DFT results

[PET-OMAD-S (machine-learned potential)] Cu2Al2SSe3 [C2]: formation energy = -0.7 eV per atom
[r2SCAN] TaPtSe₂Te₂ [P3m1] (remark: doubtful: it includes the strain energy of another functional's geometry): formation energy = -0.5 eV per atom
[PBE+U] SrCr₃Bi₄O₁₂ [Im3̄]: formation energy = -1.8 eV per atom
[PBEsol] GeVCSn [P3m1]: formation energy = 0.7 eV per atom